According to DFT-LDA, Lu2GaAlO6 in No. 8 (remark: doubtful: it includes the strain energy of another functional's geometry) has a formation energy from the elements of -3.17 eV atom⁻¹.

According to GGA-PBE, K2TaSbO6 in No. 225 has a frequency of the lowest Γ-point optical mode (negative values denote imaginary frequencies) of 144.2 1/cm, an average high-frequency dielectric constant of 4.601, a static refractive index n(0) averaged over directions of 2.145 and a birefringence n_∥ − n_⊥ relative to the optic axis of 0.000.